Task: estimate the WC result for monoclinic ordered Sn0.25Si0.75 in P2/m.
Answer: calculated Eg 0.00 eV

Task: estimate the HSE06 hybrid DFT result for orthorhombic ordered Mg0.5Cd0.25Zn0.25Se0.5S0.5 in Amm2.
Answer: mixing energy relative to Mg2CdZnSe4 and Mg2CdZnS4 in the Amm2 structure 8.059 meV per atom

Task: estimate the PET-MAD-S 1.6 (machine-learned potential) result for orthorhombic ordered InP0.75Sb0.25 in Amm2 ((100)-plane biaxial strain: -0.75%).
Answer: volume 27.6 Å³ per atom

Q: What does PET-OMat-S (machine-learned potential) give for monoclinic Ca6 S3 Se1 Te2 in C2 (remark: without LO-TO splitting)?
A: The ω_max(Γ) is 252 cm^-1.